Computed values

formula & space group & method & polycrystalline transverse sound velocity [km/s] & Debye temperature from elastic wave velocities [K] \\
\hline
AlGa2ScN4 & Cm & PBE & 4.774 & 734.7 \\